crystal, space group, system, functional, remark, result
Mg2Ir3Sb, -, "(10-10)-oriented film, film thickness ~8 Å, plane indexed on the ordered lattice, Cd replacing the outermost Mg atoms", DFT-PBEsol, -, density of states within about 0.2 eV of the Fermi level 0.633 states/eV per atom
Mg5PdAg4, -, "(101)-oriented film, ~13 Å slab cut parallel to {510} of the cubic parent structure, with Li occupying the outermost Ag sites", DFT-r2SCAN, -, density of states within about 0.2 eV of the Fermi level 0.309 states/eV per atom
(1 1 0)-oriented tetragonal Sc3MnNi2 surface, "P4/mmm, #123", 4.4 Å thick film, DFT-PBEsol, -, density of states within about 0.2 eV of the Fermi level 0.966 states/eV per atom; spin polarisation near the Fermi level -19.98 %; largest spin moment on one atom 2.501 μB
(1 0 0)-oriented tetragonal ScRhCuSi2 surface, "I-4m2, #119", 3.8 Å thick film, SOGGA, -, density of states within about 0.2 eV of the Fermi level 0.625 states/eV per atom
(10-10)-oriented hexagonal CuIn surface, "P6/mmm, #191", 6.1 Å thick film, BEEF-vdW, doubtful, density of states within about 0.2 eV of the Fermi level 0.449 states/eV per atom
Zr3RhGa5, P-62m, "(10-10) surface, 11.4 Å film", DFT-HSE06, -, density of states within about 0.2 eV of the Fermi level 0.208 states/eV per atom
(1 1 0)-oriented monoclinic Ti8AlSb2 surface, "C2/m, #12", 11.8 Å thick film, MS-PBEl, -, density of states within about 0.2 eV of the Fermi level 1.137 states/eV per atom
Zr2CuSi4, Cmcm, "(001) surface, 7.3 Å film", DFT (LDA), -, density of states within about 0.2 eV of the Fermi level 0.452 states/eV per atom